Simulation summary

Q: What does rVV10 give for C4H12Ag2N4O8Pt [P2_1/c] (at 0.5 GPa)?
A: The calculated smallest direct gap is 0.949 eV.